DFT results

Compound, Symmetry, System, Method, Result, experiment
ordered In₀.₅Ga₀.₅Se, -, "isolated sheet, +1% uniaxial strain along the shortest lattice vector", PBEsol, lowest optical phonon at the zone centre (negative if imaginary) 44.31 cm⁻¹, -
γ-Ni, -, -, PBEsol, density of states within about 0.2 eV of the Fermi level 1.631 states/eV per atom; mean Fermi velocity 2.919 10⁵ m/s; spin polarisation near the Fermi level -79.28 %; shear modulus (Hill average) 110.8 GPa; Young's modulus (Hill average) 286.6 GPa; elastic constant C11 322.4 GPa, "shear modulus = 80 GPa, Young's modulus = 207 GPa (fcc, average), C11 = 244 GPa (single crystal, 298 K)"
NaInRe2O8, I-4, -, PBEsol, density 5.644 g/cm³; mean distance to the nearest neighbour 1.891 Å; lattice constant a 5.591 Å; lattice constant c 12.01 Å; mean distance from the In site to its 8 nearest neighbours 2.746 Å, -
Fe1 Ge1 Mn2, Ama2, -, PBE, net moment 1.2 μB per atom, -